| crystal | system | theory | remark | energy relative to the polar form [meV per 4-atom cell] |
|---|---|---|---|---|
| 1L SiGeSeTe (SnS-type, top Si/Se, bottom Ge/Te) | paraelectric reference structure, own optimized lattice constants | PBEsol | not checked against measurements; the gap closes away from the polar form, so it's sensitive to the k-mesh; the gap closes, so it's sensitive to the k-mesh | 83.11 |
| an SnS-type monolayer of PbGeSSe (Ge and Se above, Pb and S below) | in a form with the polar displacement turned along the zigzag axis, on the polar form's lattice | r²SCAN+rVV10 | not checked against measurements | 86.09 |
| 2D Sn2STe (SnS prototype), top Sn+S, bottom Sn+Te | paraelectric phase, on the ferroelectric lattice | r2SCAN | not checked against measurements; the gap closes away from the polar form, so it's sensitive to the k-mesh | 352.15 |
| 2D Si2SSe (SnS prototype), top Si+S, bottom Si+Se | paraelectric reference structure, own optimized lattice constants | r²SCAN+rVV10 | not checked against measurements; the gap closes away from the polar form, so it's sensitive to the k-mesh; the gap closes, so it's sensitive to the k-mesh | 407.12 |
| 2D Sn2SSe (SnS prototype), top Sn+S, bottom Sn+Se | paraelectric reference structure, own optimized lattice constants | r2SCAN | not checked against measurements | 86.88 |